First-principles data

formula	space group	case	theory	result	expt.
In-Bi compound InBi	No. 187	-	r²SCAN	crystal density 9.034 g/cc	-
C9H6AuClN3PS3	No. 2	under 4 GPa pressure	HSE06+D3	crystal density 3.023 g/cc; mean NN distance 1.338 Å; shortest C–neighbor distance in the first coordination shell 1.075 Å; distance from C to its farthest first-shell neighbor 1.311 Å; relative volume change -18.69 %	-
Ag2MnSiSSe3	No. 8	-	PBEsol	crystal density 5.127 g/cc; mean NN distance 2.317 Å; a 7.864 Å; length of lattice vector b 7.953 Å; lattice parameter c 7.069 Å; lattice angle β of the conventional cell 123.7 degrees	-
cobalt gold gallium antimonide Co2Au2GaSb	No. 187	-	PBEsol	crystal density 12.94 g/cc; mean NN distance 2.558 Å; a 4.265 Å; lattice parameter c 5.731 Å; average nearest-neighbor distance at the 11-coordinate Ga site 2.731 Å	-
C20H13Br2Sb	No. 2	-	HSE06+D3	crystal density 1.994 g/cc; mean NN distance 1.214 Å; a 9.725 Å; length of lattice vector b 10.42 Å; lattice parameter c 10.16 Å; average nearest-neighbor distance at the 3-coordinate Sb site 2.150 Å	-
copper nickel selenide CuNi2Se4	No. 12	-	r²SCAN	crystal density 6.762 g/cc; mean NN distance 2.428 Å; a 12.39 Å; length of lattice vector b 3.643 Å; lattice parameter c 6.231 Å; lattice angle β of the conventional cell 119.9 degrees	-
SmLiO2	R-3m	-	PBEsol	crystal density 4.983 g/cc; mean NN distance 1.919 Å; a 3.558 Å; lattice parameter c 17.27 Å; average nearest-neighbor distance at the 2-coordinate Li site 1.782 Å	SmLiO2 (δ, P21/c): density = 6.64 g/cm³ (powder, from unit cell)
Zr3HfCN3	No. 123	-	r²SCAN	crystal density 8.629 g/cc; mean NN distance 2.299 Å; a 4.602 Å; lattice parameter c 4.599 Å; average nearest-neighbor distance at the 6-coordinate Zr site 2.301 Å	-
Pb2CuO2Cl2	No. 139	-	r2SCAN+rVV10	crystal density 7.696 g/cc; mean NN distance 2.421 Å; a 3.965 Å; lattice parameter c 15.94 Å; average nearest-neighbor distance at the 4-coordinate Pb site 2.620 Å	-
Ni2CuAl3	P3m1	-	r²SCAN	crystal density 5.675 g/cc; mean NN distance 2.454 Å; a 2.715 Å; lattice parameter c 12.00 Å; average nearest-neighbor distance at the 12-coordinate Cu site 2.632 Å	-
K3SbO4	No. 218	-	r²SCAN	crystal density 3.061 g/cc; mean NN distance 2.187 Å; a 6.902 Å; average nearest-neighbor distance at the 4-coordinate K site 2.675 Å	-
Ce-Ag-Cd compound CeAgCd2	No. 131	-	PBEsol	crystal density 8.654 g/cc; mean NN distance 2.975 Å; a 7.555 Å; lattice parameter c 6.358 Å	-
TiPt3SiGe	No. 187	-	r²SCAN	crystal density 13.50 g/cc; mean NN distance 2.576 Å; a 4.341 Å; lattice parameter c 5.533 Å; mean distance between the Pt site and its first-shell neighbors 2.822 Å	-
lead scandium oxide Pb3Sc4O9	No. 146	-	PBEsol	crystal density 7.131 g/cc; mean NN distance 2.150 Å; a 5.701 Å; lattice parameter c 23.46 Å; mean distance between the Pb site and its first-shell neighbors 2.609 Å	-
Sc4AgNi2Li	R-3m	-	r²SCAN	crystal density 4.894 g/cc; mean NN distance 2.776 Å; a 4.610 Å; lattice parameter c 22.78 Å; average nearest-neighbor distance at the 8-coordinate Li site 2.818 Å	-
yttrium phosphide YP	No. 221	-	r²SCAN	crystal density 4.745 g/cc; mean NN distance 3.009 Å; a 3.475 Å; average nearest-neighbor distance at the 8-coordinate P site 3.009 Å	YP (Fm-3m): density = 4.32 g/cm³ (X-ray)